When ScPd9Au2 (P4/mmm) is calculated with r²SCAN, the d_NN(Pd–Pd) is 2.79 Å, the nearest-neighbour Sc–Pd distance is 2.79 Å and the nearest-neighbour Pd–Au distance is 2.80 Å.